AM05 gives CoNiVSi3 [I212121] an enthalpy of mixing ΔH_mix from the P-4m2 end members Co2VSi3 and Ni2VSi3 of -41.17 meV per atom.